Task: estimate the PW91 result for a MgCd₂ZnTe₄(010) slab [#8] (11.5 Å thick film).
Answer: electron affinity 3.8 eV

Q: What does LDA give for a GaAl₂P₃(100) slab [#119] (3.9 Å thick film)?
A: The electron affinity is 3.9 eV.